DFT results

| Crystal | Symmetry | Case | Functional | Remark | Result |
|---|---|---|---|---|---|
| wurtzite AlN | P63mc | S on N's site next to Sc on Al's site, in its lowest form at each charge | DFT-HSE06 | not checked against measurements | ε(+1/0) − E_VBM at ΔV/V = -1.5% (hydrostatic) 4.891 eV; ε(+1/0) − E_VBM at ΔV/V = +1.5% (hydrostatic) 4.843 eV; thermodynamic transition level ε(+1/0) relative to the valence band maximum under -2% biaxial strain in the (001) plane 4.981 eV; thermodynamic transition level ε(+1/0) relative to the valence band maximum under +2% biaxial strain in the (001) plane 4.714 eV; thermodynamic transition level (+1/0) relative to the valence band maximum, uniaxial stress along [100] giving -1% strain, energetically preferred orientation 4.883 eV; thermodynamic transition level (+1/0) relative to the valence band maximum, uniaxial stress along [100] giving +1% strain, energetically preferred orientation 4.821 eV |
| amorphous In-Ga oxide (In:Ga = 2:1) | - | O atom (bonded to 3 In and 1 Ga; to 2 In and 1 Ga without the defect; 2.90 Å from the defect) at an O vacancy holding one H (charge +1; as H on metal; the missing O was bonded to 2 In and 2 Ga; nearest metals Ga at 1.8 Å, Ga at 2.6 Å, In at 2.7 Å, Ga at 3.5 Å and Ga at 3.5 Å) | LAK on r2SCAN geometries | such values missed their lab check; a learned potential made the glass; includes a lasting rearrangement of the glass | C_Q(¹⁷O) 2.38 MHz |
| near-interfacial O_i defect in the a-HfO₂/single-layer MoS₂ heterostructure | - | interface 1, depth 5.5 Å into a-HfO₂, CN(Hf) = 1 and CN(O) = 1 for charge +1, CN(Hf) = 3 for charge -2 | HSE06+D3(BJ) | one site in one model; this method missed its lab check | isotropic part of the 17O hyperfine tensor at the atom with the largest spin, charge state +1 -56.2 MHz |
| silicon vacancy near the interface of HfO₂/SiO₂ on the (110) surface of Si | - | interface 1: upper (110) face of Si next to SiO₂, distance into Si: 6.5 Å, site coordination: 4 Si | DFT-r2SCAN | one site in one model; a nearby site is lower; a lower state of another sort isn't counted; a broken-symmetry spin state; the same calculation in HSE06 missed its lab check | thermodynamic charge-state transition energy (+1/0) from the top of the silicon valence band 0.01 eV; thermodynamic charge-state transition energy (0/-1) from the top of the silicon valence band 0.54 eV |
| freestanding (101)-oriented Hf₀.₅Zr₀.₅O₂ thin film 8 cation layers thick, cut from the ferroelectric orthorhombic Pca2_1 phase | - | polarization along c, alternating Hf and Zr planes, 3 O replaced by NH per 37 Å² cell on each surface | r2SCAN+rVV10 | not checked against measurements; it may have no barrier to the lower form; sensitive to the arrangement of H; only metastable; the k-mesh can miss a band edge | EA (bulk band edge, positive polar face) 0.43 eV; bulk-referenced electron affinity (negative polarization face) 2.20 eV |
| isolated Sb(ads) at step B (triangular microfacet) of Ti(0001) | - | - | transition-state theory on PBEsol | the same calculation in r2SCAN+rVV10 missed its lab check on barriers; the prefactor is assumed, and may be tenfold off; only a scale, as the barrier is under 3 kT | step-edge exchange rate per path for adatom descent at 25 °C 1.5e+12 s⁻¹; step-edge exchange rate per path for adatom descent at 100 °C 1.6e+12 s⁻¹; step-edge exchange rate per path for adatom descent at 250 °C 1.7e+12 s⁻¹; step-edge exchange rate per path for adatom descent at 400 °C 1.7e+12 s⁻¹ |
| amorphous In-Ga-Zn oxide (In:Ga:Zn = 3:1:1) | - | O atom (bonded to 2 In, 1 Ga and 1 Zn at 1.89 to 2.39 Å), defect-free, quenched sample 5 | HSE06 on r2SCAN geometries | such values missed their lab check; a learned potential made the glass | C_Q(¹⁷O) 4.58 MHz |
| β-Si3N4 | P63/m | Hf on Si's site next to interstitial O, charge -1, spin 1/2, about C1 symmetry, nucleus: N with 3 Si at 1.71 to 1.72 Å, 4.31 Å from the atom with the most spin | r2SCAN on HSE06 geometries | this charge is never the stable one | ¹⁴N quadrupole coupling constant e²qQ/h -2.28 MHz; spin density integrated over the atom's Voronoi cell 0.018 electrons |
| quartz (silicon dioxide) | P3₂21, trigonal | magnesium–sodium complex (Mg_Si–Naᵢ), lowest-energy structure taken separately for each charge | DFT-r2SCAN | not checked against measurements | V_rel (q = -1, EF = VBM) 33.0 Å3; relaxation volume at charge -1, Fermi level at the bottom of the conduction band 18.1 Å3; change in formation energy per unit tensile biaxial strain in the (001) plane for charge state -1 with the Fermi level at the valence band maximum -181 meV/%; strain sensitivity of the defect formation energy under [100] uniaxial tensile stress, signed minimum over orientations (q = -1, Fermi level at VBM) -126 meV/%; max. dE_f/dε over orientations (uniaxial stress ∥ [100], tensile ε > 0, q = -1, EF = E_VBM) -45 meV/% |
| wurtzite ZnO co-doped with Na (16.7% of cation sites) and Y (16.7% of cation sites) | - | σ = 0, single SQS configuration, Zn₃₂Na₈Y₈O₄₈ | DFT-PBEsol | not checked against measurements; functionals disagree widely | thickness-mode electromechanical coupling coefficient kt² 21.8 % |
| shorted capacitor of tetragonal (P4mm) BaTiO3 (001) on SrO-ended SrRuO3(001) and under TiN(001) | - | 17 cation planes thick, ending in TiO2, cubic perovskite SrRuO3 and rock-salt TiN strained to fit the film, abrupt single-domain model, polarized away from the top interface | PBEsol on r2SCAN+rVV10 geometries | not checked against measurements; the top electrode is strained by up to 6.1%; sensitive to the k-mesh; sensitive to spin; a band edge is near the Fermi level in r2SCAN+rVV10, so carriers may spill into the film | internal electric field along the film normal (positive along the polarization) -0.1 MV/cm |
| zinc-blende GaSb | F-43m | interstitial H, charge -1, no free-carrier scattering, 1e20 defects/cm³ | r2SCAN + T-matrix and Boltzmann transport | this method missed its lab check on dopants that give free carriers; the defect's scattering is probably a little low | suppression of the phonon thermal conductivity at 300 K 50 %; increase in thermal resistivity at 300 K 28 m K/kW |